When EtSH adsorbed on dried amorphous SiO2, with strained, exposed Si and 1.4 free OH per nm² (coverage 0.69 per nm², reacted: split into C2H5S (on Si) and H (on O), 1 S-H bond opened) is calculated with HSE06-D3//r2SCAN+rVV10 (remark: the same calculation in r2SCAN+rVV10 missed its lab check; one small patch, and a learned potential made the glass; the surface is metastable, as it has a lower form; other products may be lower), the energy of reactive adsorption from the gas phase, negative for exothermic adsorption is -1.32 eV.
We ran rev-vdW-DF2 on SiCl* on Si-terminated PtSi(011) (setting with b < a < c) (remark: some starts fell apart, so it may be short-lived) and found that its shortest Si_ads–Si_surf distance is 2.41 Å, its shortest interfacial Si–Pt bond, adsorbate Si to surface Pt is 2.42 Å and its adsorbate Si–Cl bond length is 2.08 Å.